- orthorhombic AuLa [Cmcm, no. 63], (010) surface, 5.7 Å thick layer: GGA-PBEsol density of states within about 0.2 eV of the Fermi energy 1.147 states/eV per atom
- hexagonal C$_2$CrSc [P6$_3$/mmc, no. 194], (11$\bar{2}$0) surface, 4.9 Å thick layer: GGA-PBE (remark: doubtful) density of states within about 0.2 eV of the Fermi energy 0.859 states/eV per atom
- rhombohedral AlCo [R$\bar{3}$m, no. 166], (10$\bar{1}$0) surface, 3.9 Å thick layer: GGA-PBEsol density of states within about 0.2 eV of the Fermi energy 1.044 states/eV per atom, spin polarization near E$_F$ -48.30 %, highest spin magnetic moment among all atomic sites 1.329 μB
- Ti3CN2 [P-3m1], (10-10) surface, 10.5 Å film: r²SCAN density of states within about 0.2 eV of the Fermi energy 0.357 states/eV per atom
- TiAl2N3 [Pmmn], (010) surface, 4.1 Å film: GGA-PBEsol density of states within about 0.2 eV of the Fermi energy 0.264 states/eV per atom
- tetragonal Cr$_2$In [I4/mmm, no. 139], (110) surface, 4.3 Å thick layer: r²SCAN density of states within about 0.2 eV of the Fermi energy 0.755 states/eV per atom
- Heusler LuCu2In [Fm-3m]: PBE+D3(BJ) density of states within about 0.2 eV of the Fermi energy 0.344 states/eV per atom, ⟨v$_F$⟩ 7.113 10⁵ m/s
- orthorhombic GePd, (100) surface, 11.4 Å thick layer: GGA-PBEsol density of states within about 0.2 eV of the Fermi energy 0.393 states/eV per atom
- trigonal CrMnTe$_2$ [P$\bar{3}$m1, no. 164]: GGA-PBEsol density of states within about 0.2 eV of the Fermi energy 0.619 states/eV per atom, ⟨v$_F$⟩ 3.214 10⁵ m/s, spin polarization near E$_F$ -1.92 %, highest spin magnetic moment among all atomic sites 3.594 μB
- tetragonal BeTa$_2$ [I4/mcm, no. 140]: revPBE density of states within about 0.2 eV of the Fermi energy 0.676 states/eV per atom
- SrPtGe3 [I4mm], (100) surface, 6.7 Å film: LDA density of states within about 0.2 eV of the Fermi energy 0.490 states/eV per atom
- W [Im-3m], (111) surface, 6.4 Å film: optB86b-vdW density of states within about 0.2 eV of the Fermi energy 0.943 states/eV per atom